DFT results

Al at the Rh(111)/TiN(111) coincidence interface with Ti-terminated TiN, one solute atom per 1.00 nm², with TiN strained -0.4% and -0.4% to fit a 16:13 surface-cell match at 13.9° rotation by r²SCAN (remark: not checked against measurements; an idealized interface, with no sites tried inside the TiN; the conductor would break within itself first) → surface segregation energy, substitutional solute in bulk Rh to the TiN fracture surface, negative if bound 2.02 eV
antipolar orthorhombic (Pbca) ZrO₂ doped with 3.12 cat.% Be, charge-compensated by oxygen vacancies on 1.56% of the O sites, fully relaxed, single Zr₃₁BeO₆₃ SQS by GGA-PBEsol (remark: not checked against measurements) → shortest edge length of the pseudo-cubic unit cell 5.009 Å, pseudocubic lattice parameter bpc, with apc ≤ bpc ≤ cpc 5.082 Å, length of the longest pseudocubic cell edge 5.255 Å
zincite (ZnO), Sb at the Zn position (Sb_Zn), defect charge of +3 by r²SCAN → shortest Sb–O distance around Sb (×3) 1.91 Å, Sb–O bond-stretching stiffness for each of the 3 O atoms closest to Sb 21.5 eV/Å², separation between antimony and its 4th closest neighboring oxygen atom 1.92 Å, Sb–O stretching force constant for the 4th nearest O atom 20.0 eV/Å²
amorphous phase of In-Ga-Zn-O with 2:1:3 cation stoichiometry, O atom (bonded to 1 In, 1 Ga and 1 Zn; 3.61 Å from the defect) at interstitial H (charge +1; as a hydroxyl; nearest metals Zn at 2.3 Å, In at 2.3 Å, Zn at 2.4 Å, Ga at 2.7 Å and Zn at 3.0 Å) by r²SCAN (remark: such values missed their lab check; a learned potential made the glass) → C_Q(¹⁷O) 4.25 MHz, asymmetry parameter η of the electric field gradient tensor 0.56